Computed values

DFT-r2SCAN gives a (110) slab of TiNbCN (I4_1md) (9.2 Å film) a mean distance to the nearest neighbour of 2.067 Å, a distance between the film's outermost nuclei of 7.774 Å and a shortest distance between two atoms of 1.995 Å.

DFT-r2SCAN gives a (010) slab of TiCoNi4Al4 (Cm) (4.1 Å film) a mean distance to the nearest neighbour of 2.428 Å, a distance between the film's outermost nuclei of 2.342 Å and a shortest distance between two atoms of 2.413 Å.

DFT-r2SCAN gives a (100) slab of Ba6Au2Al (Fmmm) (8.5 Å film) a mean distance to the nearest neighbour of 3.387 Å, a distance between the film's outermost nuclei of 5.857 Å and a shortest distance between two atoms of 3.262 Å.

DFT-r2SCAN gives a (010) slab of MgPt2Si2 (C2/m) (6.8 Å film) a mean distance to the nearest neighbour of 2.409 Å, a distance between the film's outermost nuclei of 5.889 Å and a shortest distance between two atoms of 2.289 Å.